{"compound": "clean Si(100)-p(2×2) surface with asymmetric dimers", "system": "W atom (in C5O5W; bonded to 5 C, and to Si of the surface) of reacted W(CO)6 (split into C5O5W (on Si) and CO (on Si)), 0.85 nm⁻² coverage", "method": "r2SCAN+rVV10", "remark": "other products may be lower", "minimum W–C bond length [Å]": 1.95, "longest W–C bond length [Å]": 2.08, "bond length between adsorbate W and surface Si [Å]": 2.64, "vertical position with respect to the top non-H surface atom prior to adsorption [Å]": 2.2}